{"formula": "orthorhombic Sc2CdO4", "sg": "Cmcm", "xc": "r2SCAN", "r2SCAN electron-phonon coupling constant λ at a doping of 0.1 electrons per atom": 0.35, "logarithmic moment ω_log of the r2SCAN Eliashberg spectral function at a doping level of 0.1 e⁻/atom [meV]": 33.3, "superconducting critical temperature Tc at an electron doping of 0.1 per atom (anisotropic theory, r2SCAN) [K]": 0.7, "r2SCAN superconducting Tc for n-type doping of 0.1 electrons/atom [K]": 0.6}